{"formula": "near-interface Sn_In plus H in an a-HfO₂/a-In₃GaZn₂O₈ stack", "case": "1.5 angstroms inside the In₃GaZn₂O₈ (amorphous) from interface 1", "xc": "DFT (r2SCAN)", "remark": "one site in one model; this method missed its lab check", "O-H bond length, charge state +2 [angstrom]": 0.984, "harmonic O-H stretch frequency at charge +2 [1/cm]": 3335, "anharmonic O–H stretching frequency, charge state +2 [1/cm]": 3036, "harmonic ν̃(O–D) for defect charge +2 [1/cm]": 2428, "anharmonic O-D stretching frequency, charge state +2 [1/cm]": 2271}